Simulation summary

| compound | symmetry | method | R(450 nm) [%] | R(550 nm) [%] | R(633 nm) [%] | R(650 nm) [%] |
|---|---|---|---|---|---|---|
| Pu3PbH | Pm-3m | r2SCAN | 45 | 52 | 54 | 54 |
| Ba2Pd6InBi | C2/m | r2SCAN | 53 | 54 | 52 | 51 |